DFT results

- NaVCl3 (P6322): PBE net magnetization 0.00 μB per atom
- CoRuSe4 (P21/c): r2SCAN net magnetization 0.17 μB per atom
- MnFeSe2 (Pccm): r2SCAN net magnetization 0.00 μB per atom
- (PCl4)(Cl2)(BrCl2) (P1): r²SCAN+D4 net magnetization 0.00 μB per atom
- FeVO4 (Pnma): r²SCAN+U net magnetization 0.00 μB per atom
- PbTaO3 (Fd-3m): PBE net magnetization 0.00 μB per atom
- SrCoTeO6 (P312): r²SCAN+U (remark: the magnetic order is undecided) net magnetization 0.00 μB per atom
- PtAu2Cl4 (C2/m): r²SCAN+rVV10 net magnetization 0.00 μB per atom
- KCeGa8 (Cmmm): r2SCAN net magnetization 0.00 μB per atom
- Th2RuSi3 (Imm2): r2SCAN net magnetization 0.00 μB per atom
- Mn3VO6 (Ia-3): r²SCAN+U net magnetization 1.40 μB per atom
- BaAu2SnS4 (I222): HSE06 net magnetization 0.00 μB per atom